Computed values

Al-site Zn at the [001] symmetric tilt Σ5 (310) boundary in the L1₂ intermetallic Al3Sc, 1.06 nm² per solute atom
functional: PBEsol
remark: not checked against measurements
segregation energy from a substitutional site in bulk Al3Sc (negative if bound) (most stable site): -0.25 eV

Cu replacing Al at the coincidence interface between Al3Sc(111) and Ti(0001), substituted for Al at a distance of 1.2 Å from the interface, solute areal density 1/(0.87 nm²), lattice-matched with 1:4 surface cells at a relative rotation of 0°, Ti lattice strained -1.6% and -1.6%
functional: r2SCAN
remark: not checked against measurements; an idealized interface, with no sites tried inside the Ti
segregation energy from a substitutional site in bulk Al3Sc (negative if bound): 0.49 eV

P substituting for Sc at the coincidence interface of Al3Sc(111) with Si-terminated 3C-SiC(111), one solute atom per 1.16 nm², matched at 4:13 surface cells, rotated by 13.9°, SiC strained by 4.1% and 4.1%
functional: r2SCAN
remark: not checked against measurements; an idealized interface, with no sites tried inside the SiC
segregation energy from a substitutional site in bulk Al3Sc (negative if bound) (most stable site): -2.11 eV